First-principles data

Calculations on BaPbMnZn2As2O2 in I4mm with SevenNet-0 (machine-learned potential) yield a frequency of the lowest Γ-point optical mode (negative values denote imaginary frequencies) of -44.84 cm⁻¹. With SevenNet-l3i5 (machine-learned potential), we obtain for ordered Zn0.5Cd0.5S2 in P21/c a frequency of the lowest Γ-point optical mode (negative values denote imaginary frequencies) of 49.12 cm⁻¹. Calculations on MnIr2In4 in R-3m with DFT-r2SCAN (remark: not the ground state) yield a frequency of the lowest Γ-point optical mode (negative values denote imaginary frequencies) of 56.69 cm⁻¹. Calculations on Li2SnBr6 in P-31m with MACE-MPA-0+D3(BJ) (machine-learned potential) yield a frequency of the lowest Γ-point optical mode (negative values denote imaginary frequencies) of 63.23 cm⁻¹. Calculations on HfNb3N2 in P4mm with DFT-HSE06 yield a frequency of the lowest Γ-point optical mode (negative values denote imaginary frequencies) of 117.0 cm⁻¹. Calculations on ordered Sc0.8In0.2N in I4/m with MACE-MPA-0 (machine-learned potential) yield a frequency of the lowest Γ-point optical mode (negative values denote imaginary frequencies) of 163.1 cm⁻¹. Calculations on Sr2BiI in R-3m with MACE-MPA-0 (machine-learned potential) yield a frequency of the lowest Γ-point optical mode (negative values denote imaginary frequencies) of 35.99 cm⁻¹. With MACE-MPA-0 (machine-learned potential), we obtain for ordered CoNiGe0.5Si0.5 in P4mm a frequency of the lowest Γ-point optical mode (negative values denote imaginary frequencies) of 111.2 cm⁻¹. Calculations on Y2Pd6In in P-3m1 with DFT-r2SCAN yield a frequency of the lowest Γ-point optical mode (negative values denote imaginary frequencies) of 73.14 cm⁻¹. Calculations on NbIr3Al2 in P4/mmm with DFT-PBEsol yield a frequency of the lowest Γ-point optical mode (negative values denote imaginary frequencies) of 94.89 cm⁻¹. With Stillinger-Weber (force field), we obtain for ordered Hg0.75Cd0.25S0.5Se0.5 in Cmm2 a frequency of the lowest Γ-point optical mode (negative values denote imaginary frequencies) of 69.36 cm⁻¹. Calculations on NiCu6Al7 in P2/m with DFT-PBEsol yield a frequency of the lowest Γ-point optical mode (negative values denote imaginary frequencies) of 54.08 cm⁻¹.